{"compound": "Nb4N3", "space_group": "No. 139", "system": "germanium-for-niobium substitution (Ge_Nb), lowest of the nonequivalent sites, elemental-reference or zero-vacancy-energy bounds for the rich limits, equilibrium with other compounds disregarded", "method": "PBEsol on r2SCAN geometries", "remark": "not checked against measurements", "defect formation energy of dissolved Ge, Nb-rich chemical potentials, bulk Ge reference [eV]": 3.11, "defect formation energy of dissolved Ge, N-rich chemical potentials, bulk Ge reference [eV]": 1.07}
{"compound": "zirconium nitride", "space_group": "No. 225", "system": "gallium-for-zirconium substitution (Ga_Zr), rich limits from the elemental reference phases or the onset of spontaneous vacancy formation, neglecting secondary compound phases", "method": "optB86b-vdW on r2SCAN geometries", "remark": "not checked against measurements", "defect formation energy of dissolved Ga, Zr-rich chemical potentials, bulk Ga reference [eV]": 4.21, "defect formation energy of dissolved Ga, N-rich chemical potentials, bulk Ga reference [eV]": 1.40}